Calculated properties

[r2SCAN meta-GGA] Pt4Ni4Ge5Si3 [Cm], neutral Pt-on-Ge antisite (site 1 of 4), 32-atom cell: average nearest-neighbor outward relaxation at the defect site = 0.128 Å, largest displacement of a host atom = 0.423 Å
[HSE06 hybrid DFT] Cu1 Ge1 Si1 Ti1(100) surface [P4/nmm], 9.0-Å-thick slab: WF = 4.61 eV